B hopping along Si²⁺-O-Si⁴⁺ at a Si(001)/SiO2 interface, model A (across 25: Si-O-Si 148°) with charge +1 | HSE06 | formation energy E_f with respect to the atom in crystalline silicon and a host of the same charge: 0.67 eV